Simulation summary

hydroxylated α-Al$_2$O$_3$(0001) slab with 15.3 bridging OH per nm² of surface, ordered monolayer of the aminosilane C10H12F5NSi (O-H* + R-SiMe2(NMe2) → O-SiMe2R* + HNMe2, R = pentafluorophenyl), surface density 3.41 molecules per nm², 2 in each cell by rev-vdW-DF2 (remark: not checked against measurements; includes a rearrangement of the surface) => average reaction energy per adsorbate (uncoated surface and gas as reference, negative = favourable) 1.12 eV, area-normalised energy of reaction between the uncoated substrate and the vapour (negative when exothermic) 3.8 eV/nm²